- NbSn2S4Se2 [P3m1]: rev-vdW-DF2 formation energy -0.4 eV per atom
- Mo3GaC2 [P6_3/mmc]: AM05 (remark: doubtful: it includes the strain energy of another functional's geometry) formation energy -0.1 eV per atom
- Sn4HfZr3S12 [Pm]: HSE06 formation energy -1.2 eV per atom
- Ca4Zn2Al [R-3m]: r2SCAN formation energy -0.2 eV per atom